Computed values

| Compound | Symmetry | Method | Magnetic moment [μB/atom] |
|---|---|---|---|
| ferroelectric LiTaO3 | R3c | DFT (r2SCAN) | 0.0 |